| Formula | Space group | Method | Result |
|---|---|---|---|
| intermetallic BaZn4 | I4/mmm | r2SCAN meta-GGA | net moment 0.00 μB/atom |
| KNi3Bi5 | P6/mmm | r2SCAN meta-GGA | density 8.63 g/cm³; energy above competing phases 34 meV/atom; cohesive energy 3.00 eV/atom; states at Fermi level 0.38 per eV per atom |
| rhenium silicide ReSi7 | P-43m | r2SCAN meta-GGA | highest vibration at Γ, without the longitudinal shift 467 cm⁻¹; lowest optical vibration 97 cm⁻¹; root-mean-square frequency of the vibrations 327 cm⁻¹ |
| Y2(CN2)3 | C2/m | rev-vdW-DF2 | energy of formation -0.89 eV/atom |
| FeSi-type ZrSb | - | r2SCAN+rVV10 | width of the hyperbolic range of photon energy 0.00 eV; chroma C* 3; lightness L* 74; redness a* -1; yellowness b* 3; least plasma energy over polarisations 3.84 eV |
| SrGa2P2 | P63/mmc | r2SCAN meta-GGA | mean electron mass 0.34 m_e |
| zinc telluride ZnTe | P42/mnm | r2SCAN+rVV10 | theoretical Kane energy of the transition across the least direct gap 9.27 eV; theoretical height of the onset of absorption above the band gap 0.06 eV |
| lead phosphide PbP | R3m | r2SCAN meta-GGA | density 6.61 g/cm³; energy above competing phases 20 meV/atom; cohesive energy 3.13 eV/atom |